Calculated properties

compound, space group, theory, 400–700 nm absorption cross section per volume of a sphere in water in the small-particle limit [μm²/μm³], 700–1350 nm absorption cross section per volume of a sphere in water in the small-particle limit [μm²/μm³]
Mg2MoPd9, P4/mmm, r2SCAN, 12, 3.1
SrCa3Ni, Pm-3m, r2SCAN, 46, 7.2
BaAu6Bi2, Immm, r2SCAN+rVV10, 15, 5.4
CaP3, C2/m, r2SCAN, 5.4, 0.97
LaIr2SnP, P4/nmm, r2SCAN, 12, 5.3
LaNiPdSnSb, P4/nmm, r2SCAN, 18, 8.7
TiSiAs, P4/nmm, r2SCAN, 7.9, 5.8
Sr2PdSn6, Amm2, r2SCAN, 22, 4.5
VRh4Pt, Cmmm, r2SCAN, 6.4, 1.8
NdGa2Al2, I4/mmm, r2SCAN, 12, 4.0
La2Pd3AgAl4, P-4m2, r2SCAN, 32, 5.2
BaPt2Ga, Pmmn, r2SCAN, 20, 4.7
HoNiSn, P-62m, r2SCAN, 13, 3.4
In2Ga9Al, P4/mmm, r2SCAN, 3.2, 0.86
Ca2Ag2In, Immm, r2SCAN, 37, 4.1
Sr2RuTaO6, Fm-3m, r2SCAN, 4.1, 1.4
Ru2CrAl, P4/mmm, r2SCAN, 10, 3.4
Ca2Bi4Sb, I4/mmm, r2SCAN+rVV10, 24, 2.6
BaTaS3, P63/mmc, r2SCAN, 8.0, 8.7
ZrNb2Rh5, Pbam, r2SCAN, 8.4, 3.2
ScMgZn2, Cmcm, r2SCAN, 19, 5.7
Ag4Au2Ga, Cmmm, r2SCAN, 24, 2.5
CaSnGe, P3m1, r2SCAN, 7.3, 2.1
Y2Ni4ZnSn3, P-4m2, r2SCAN, 22, 7.3